{"compound": "TaNb2Mo5(100) surface", "space_group": "I4/mmm", "system": "6.7 Å thin film", "method": "rMS-RPBEl", "remark": "doubtful: it includes the strain energy of another functional's geometry", "surface energy σ [J/m2]": 2.94}